Calculated properties

crystal & space group & theory & result \\
\hline
AlMnCu2Se4 & I-42m & r²SCAN & copper electric field gradient (V$_{zz}$) 0.30 ×10²¹ V/m²; η$_Q$(Cu) 0.00; unsigned quadrupole coupling constant (QCC) of Cu 1.57 MHz; highest zero-field quadrupole resonance frequency of the Cu nuclei 0.786 MHz; manganese electric field gradient (V$_{zz}$) 1.24 ×10²¹ V/m²; η$_Q$(Mn) 0.00 \\
La$_2$Co$_3$NiP$_4$ & P-4m2, no. 115 & r²SCAN & lanthanum electric field gradient (V$_{zz}$) -0.64 ×10²¹ V/m²; η$_Q$(La) 0.79; unsigned quadrupole coupling constant (QCC) of La 3.20 MHz; highest zero-field quadrupole resonance frequency of the La nuclei 0.640 MHz; nickel electric field gradient (V$_{zz}$) -3.26 ×10²¹ V/m²; η$_Q$(Ni) 0.00 \\
Sr$_2$PtCu$_3$Sb$_4$ & P-4m2, no. 115 & r²SCAN & strontium electric field gradient (V$_{zz}$) -0.90 ×10²¹ V/m²; η$_Q$(Sr) 0.20; unsigned quadrupole coupling constant (QCC) of Sr 6.63 MHz; highest zero-field quadrupole resonance frequency of the Sr nuclei 1.10 MHz \\
Ir$_5$PdAl$_6$ & Cmmm, no. 65 & r²SCAN & palladium electric field gradient (V$_{zz}$) 1.50 ×10²¹ V/m²; η$_Q$(Pd) 0.16; unsigned quadrupole coupling constant (QCC) of Pd 24.0 MHz; highest zero-field quadrupole resonance frequency of the Pd nuclei 7.16 MHz \\
ZnCr$_2$PaO$_8$ & F222, no. 22 & r²SCAN+U & zinc electric field gradient (V$_{zz}$) 2.69 ×10²¹ V/m²; η$_Q$(Zn) 0.13; unsigned quadrupole coupling constant (QCC) of Zn 7.94 MHz; highest zero-field quadrupole resonance frequency of the Zn nuclei 2.37 MHz \\
CaSnAs & P4/nmm & r²SCAN+rVV10 & arsenic electric field gradient (V$_{zz}$) 18.7 ×10²¹ V/m²; η$_Q$(As) 0.00; unsigned quadrupole coupling constant (QCC) of As 140 MHz; highest zero-field quadrupole resonance frequency of the As nuclei 70.2 MHz \\
InGaSiF$_6$ & P3m1, no. 156 & r²SCAN & indium electric field gradient (V$_{zz}$) -0.175 ×10²¹ V/m²; η$_Q$(In) 0.00; unsigned quadrupole coupling constant (QCC) of In 3.26 MHz; highest zero-field quadrupole resonance frequency of the In nuclei 0.544 MHz; gallium electric field gradient (V$_{zz}$) -0.99 ×10²¹ V/m²; η$_Q$(Ga) 0.00 \\
UIn3Na3Se8 & R-3m & r²SCAN+rVV10 & sodium electric field gradient (V$_{zz}$) 0.24 ×10²¹ V/m²; η$_Q$(Na) 0.62; unsigned quadrupole coupling constant (QCC) of Na 0.603 MHz; highest zero-field quadrupole resonance frequency of the Na nuclei 0.320 MHz; indium electric field gradient (V$_{zz}$) -1.59 ×10²¹ V/m²; η$_Q$(In) 0.58 \\